First-principles data

In2 Rb1 (space group Imma, #74); HSE06; E$_f$ -0.13 eV atom⁻¹
Al2 Ni3 Pd1 Ti2 (space group P$\bar{4}$m2, #115); WC; E$_f$ -0.67 eV atom⁻¹
Ir1 N2 Sn1 Sr2 (space group Pmmm, #47); MACE-MPA-0 (machine-learned potential); E$_f$ -0.38 eV atom⁻¹
Co1 Pt3 (space group C2/m, #12); r²SCAN; E$_f$ -0.09 eV atom⁻¹
Ge1 Hf2 S4 Se2 (space group Cm, #8); N12 (remark: doubtful: it includes the strain energy of another functional's geometry); E$_f$ -0.92 eV atom⁻¹
SiGeO4 (space group Cm); r²SCAN; E$_f$ -2.36 eV atom⁻¹
La1 N1 Ru2 Si2 (space group I4/mmm, #139); vdW-DF3-opt1; E$_f$ -0.96 eV atom⁻¹
Ba2 La1 O6 Zr1 (space group C2/m, #12); HSE06; E$_f$ -2.94 eV atom⁻¹
InAlS2 (space group C2/c); LDA; E$_f$ -0.92 eV atom⁻¹
Cd2SnO4 (space group C2/m); HSE06; E$_f$ -1.28 eV atom⁻¹
La4 S3 Sn1 (space group I4/mmm, #139); HSE06; E$_f$ -1.96 eV atom⁻¹
Ca3Sn2O7 (space group Cmmm); MACE-MPA-0 (machine-learned potential); E$_f$ -2.22 eV atom⁻¹
Al2 Ru1 Ti3 (space group P4/mmm, #123); LDA; E$_f$ -0.44 eV atom⁻¹
AgMgAsS4 (space group I-4); r²SCAN; E$_f$ -0.54 eV atom⁻¹
ordered Ge$_{0.2}$Si$_{0.8}$C (space group I$\bar{4}$, #82); PBEsol; E$_f$ -0.14 eV atom⁻¹
Bi1 K2 O6 Ta1 (space group Fm$\bar{3}$m, #225); r2SCAN+rVV10; E$_f$ -2.14 eV atom⁻¹
Sc2Ti3N4 (space group P-3m1); optB88-vdW; E$_f$ -1.87 eV atom⁻¹
Ba1 Cu1 Sr2 (space group P4mm, #99); PBEsol; E$_f$ 0.05 eV atom⁻¹
Ag1 Ir1 S2 (space group P$\bar{3}$m1, #164); RPA@r2SCAN; E$_f$ -0.31 eV atom⁻¹
ordered Sc$_{0.5}$Al$_{0.5}$N (space group R3m, #160); LDA (remark: doubtful: it includes the strain energy of another functional's geometry); E$_f$ -1.79 eV atom⁻¹
Au1 Ba1 Ga1 Zn2 (space group I4mm, #107); r2SCAN+rVV10+SOC; E$_f$ -0.46 eV atom⁻¹
Ag3 Sn1 (space group P6$_3$/mmc, #194); AM05; E$_f$ -0.05 eV atom⁻¹ [experiment: Ag3 Sn1 (Pmmn): formation enthalpy -16.8 kJ/mol (298 K)]
C1 La1 Mo2 Si2 (space group P4/mmm, #123); LDA (remark: doubtful: it includes the strain energy of another functional's geometry); E$_f$ -0.53 eV atom⁻¹
cubic K$_2$SiH$_6$ (space group Fm$\bar{3}$m, #225); LDA; E$_f$ -0.31 eV atom⁻¹